Within PET-OMAD-S (machine-learned potential), K2YBiS4 [P2/m] is found to have a G_VRH of 26.30 GPa, a Young's modulus E in the Hill approximation of 65.40 GPa, a Poisson's ratio (Voigt–Reuss–Hill average) of 0.243, a vL (polycrystal) of 4.370 km s⁻¹, a transverse acoustic velocity vT in polycrystalline form of 2.545 km s⁻¹ and a Debye temperature (elastic) of 284.6 K.
tetragonal Ca2Ag [I4/mmm] was studied in PBEsol (remark: without LO-TO splitting), where its ω_max(Γ) equals 177 cm^-1.
monoclinic Fr3Cs3H2F4 [C2/m] was studied in PBEsol, where its bulk modulus B equals 18 GPa.
rhombohedral Sr2TeBr2 [R-3m] (+0.75% uniaxial strain along [0001]) was studied in r2SCAN+D3(BJ) (remark: without LO-TO splitting), where its ω_max(Γ) equals 162 cm^-1.
CrMoSi4C6 [P3m1] was studied in OFR2, where its net magnetic moment μ equals 0.2 μ_B/atom.
Within r2SCAN+rVV10, Sn2Ge3 [C2/m] is found to have a density of states N(E) averaged over approximately EF ± 0.4 eV of 0.044 states/eV per atom.
Within TASK, orthorhombic GaAsO4 [Cmmm] is found to have a me* of 0.29 m_e.
Li2TeBr6 [P-31m] was studied in optB88-vdW, where its me* equals 0.66 m_e.
Within r2SCAN+D3(BJ), Ca2LaN2 [R-3m] is found to have an E_f of -1.2 eV/atom.
Within HISS, Sr4ZrPb3O12 [P-1] (+1.6% biaxial strain in the (010) plane) is found to have a calculated smallest direct gap of 2.596 eV.
orthorhombic NiAuIn [Imma] (+1% uniaxial strain along [010]) was studied in MACE-MPA-0 (machine-learned potential) (remark: without LO-TO splitting), where its ω_max(Γ) equals 211 cm^-1.
orthorhombic Mg2Cd3S4Se [Imm2] was studied in PET-OMAD-S (machine-learned potential), where its atomic volume equals 24 Å³/atom.
Within SevenNet-0 (machine-learned potential), tetragonal SnZnO2 [I41/amd] (remark: without LO-TO splitting) is found to have an ω_max(Γ) of 400 cm^-1.
Within r2SCAN, monoclinic Zn4CdS2Te3 [Cm] is found to have a me* of 0.13 m_e.
Within PET-OMAD-S (machine-learned potential), cubic WIr3 [Pm-3m] is found to have a G_VRH of 211.4 GPa, a Young's modulus E in the Hill approximation of 526.1 GPa, an elastic tensor component C11 of 567.8 GPa, an elastic tensor component C12 of 231.0 GPa, an elastic tensor component C44 of 246.1 GPa and a Poisson's ratio (Voigt–Reuss–Hill average) of 0.245.
Within PBEsol, AgPd2Sn [P4/mmm] (remark: doubtful: the cell and its end members may not have kept one structure) is found to have an energy relative to the composition-weighted average of Pd3Sn and Ag3Sn in their Pm-3m forms of -3.378 meV atom⁻¹.